First-principles data

Strontium replacing silicon in 3C-SiC in F4̄3m, cubic was studied in r²SCAN with HSE06 band edges, where its transition level above valence band (+2/+1) equals 0.65 eV, its transition level below conduction band (+2/+1) equals 1.57 eV, its transition level above valence band (+1/0) equals 1.15 eV, its transition level below conduction band (+1/0) equals 1.07 eV, its transition level above valence band (0/-1) equals 1.69 eV and its transition level below conduction band (0/-1) equals 0.53 eV.
Within G₀W₀@r²SCAN + r²SCAN relaxation energies, hydrogen at a substitutional site in diamond (C) (remark: the host's gap may be too narrow; not converged with the cell's size; not checked against measurements) is found to have a transition level above valence band (+1/0) of 1.22 eV.
Within DD-r²SCAN, the germanium–vacancy complex (Ge_Si–V_Si) in diamond cubic Si (total magnetic moment 0 μB for q = +2 and 1 μB for q = +1) is found to have a transition level above valence band (+2/+1) of 0.03 eV and a transition level below conduction band (+2/+1) of 1.12 eV.
Within HSE06, chlorine replacing nitrogen in c-BN (remark: a charge may not be stable; the host's gap may be too narrow) is found to have a transition level above valence band (0/-1) of 5.51 eV, a transition level below conduction band (0/-1) of 0.28 eV, a transition level above valence band (-1/-2) of 5.56 eV and a transition level below conduction band (-1/-2) of 0.23 eV.
An interstitial ruthenium atom in AlSb in F4̄3m, cubic was studied in G₀W₀@r²SCAN + r²SCAN+rVV10 relaxation energies (remark: a lower state may be missing; spin-orbit coupling matters here, and is left out; less sure for a partly filled d or f shell; a charge may not be stable; not converged with the cell's size; not checked against measurements), where its transition level above valence band (+2/+1) equals 0.20 eV.
an extra In atom in organosilicate glass (SiCOH) with one methyl group to three Si (mean over cells' lowest sites) was studied in PBEsol on r²SCAN geometries (remark: not checked against measurements; the glass is a bond-switching model), where its transition level above valence band (+1/0) equals 4.28 eV.
Interstitial Ti in HfO2 in P42/nmc was studied in HSE06 (remark: a lower state may be missing; less sure for a partly filled d or f shell; the host's gap may be too narrow; this method missed its lab check), where its transition level above valence band (+4/+3) equals 3.34 eV, its transition level below conduction band (+4/+3) equals 2.98 eV, its transition level above valence band (+3/+2) equals 3.72 eV, its transition level below conduction band (+3/+2) equals 2.59 eV, its transition level above valence band (+2/+1) equals 4.44 eV and its transition level below conduction band (+2/+1) equals 1.87 eV.
Within DD-r²SCAN, Si on Y's site next to interstitial H in cubic Y2O3 in Ia-3 (in its lowest form at each charge) (remark: its two charges lie on unlike sites or axes; not checked against measurements) is found to have a transition level above valence band (+2/0) of 4.34 eV, a pressure coefficient of the transition level's height above the valence band (+2/0) of 32 meV/GPa and a pressure coefficient of the transition level's depth below the conduction band (+2/0) of -3 meV/GPa.